| Crystal | Symmetry | Functional | Calculated E_gap [eV] |
|---|---|---|---|
| HfInBiSe | C2/c | r2SCAN+rVV10 | 0.00 |
| SrCdAlF₇ | No. 62 | r2SCAN+rVV10 | 5.71 |
| BaFe₂GeSe₆ | No. 90 | r2SCAN+rVV10 | 1.06 |
| SrIn₂ZrN₄ | No. 121 | DFT (r2SCAN) | 0.88 |